First-principles data

Calculations on monoclinic Sb2Te2Se3 [C2/m, no. 12] with r2SCAN+D3(BJ) (remark: doubtful: the cell and its end members may not have kept one structure) yield a ΔE_mix vs. C2/m Sb2Te5 and C2/m Sb2Se5 of -1.958 meV atom⁻¹.